Simulation summary

Ga₂AlPS₃ [Cm] was studied in TM, where its computed lowest direct band-gap energy E_dir equals 1.454 eV.